DFT results

r2SCAN+rVV10 run on polar orthorhombic (Pca21) Hf0.5Zr0.5O2 with Y on 6.25% of the cation sites and compensating vacancies on 1.56% of the O sites, (111) layer, +1% biaxial strain, one quasi-random Hf15Zr15Y2O63 structure, lowest polarization-inversion path found with no constraint on the path, 32 formula units finished: volume per cation site (at the transition state) = 34.01 Å³, theoretical band gap (at the transition state) = 4.2 eV
r2SCAN+rVV10 run on zinc-blende-type AlN alloyed with Ca and Ge at cation fractions of 8.33% and 8.33%, respectively, zero external stress, random alloy modelled by one Al40Ca4Ge4N48 SQS finished: volume per cation site = 21.86 Å³
r2SCAN+rVV10 run on Hf0.5Zr0.5O2 in the tetragonal P42/nmc phase with 6.25% cerium substitution on the cation sublattice, 0% biaxial strain relative to the polar phase's (001) plane, lowest-energy orientation for this phase, one Hf15Zr15Ce2O64 SQS cell finished: volume per cation site = 33.95 Å³, mean in-plane stress (positive if tensile) = 1.1 GPa
r2SCAN+rVV10 run on wurtzite ZnO with Li on 4.17% of the cation sites and Ga on 4.17% of the cation sites, stress-free, one quasi-random Zn44Li2Ga2O48 cell, lowest unconstrained path found for polarization reversal in 48 formula units finished: volume per cation site (at the transition state) = 23.72 Å³, c/a ratio (at the transition state) = 1.600, theoretical band gap (at the transition state) = 1.2 eV
r2SCAN+rVV10 run on sphalerite-structure Al0.83Sc0.17N substituted with oxygen on 6.25% of the anion sites and compensating metal vacancies on 2.08% of the cation sites, zero external stress, random alloy modelled by one Al39Sc8N45O3 SQS finished: volume per cation site = 21.96 Å³
r2SCAN+rVV10 run on polar orthorhombic (Pca21) HfO2 with Zr on 75% of the cation sites, with the dopants filling adjacent cation planes in turn, normal to the polar phase's c axis, stress-free, Zr24Hf8O64 cell, uniform polarization reversal with oxygen crossing the cation planes, through Pbcm finished: volume per cation site (at the transition state) = 32.82 Å³, theoretical band gap (at the transition state) = 4.6 eV
r2SCAN+rVV10 run on cubic zinc-blende GaN with 33.3% of the cations substituted by In, zero external stress, random alloy modelled by one Ga32In16N48 SQS finished: volume per cation site = 25.15 Å³
r2SCAN+rVV10 run on Ga/Ta co-substituted Pca2₁ ZrO2 (Ga on 3.12% of cation sites, Ta on 3.12% of cation sites), 0 GPa, one Zr30GaTaO64 quasirandom supercell, spatially uniform +P to −P switching, tetragonal pathway finished: volume per cation site (at the transition state) = 33.88 Å³, theoretical band gap (at the transition state) = 4.3 eV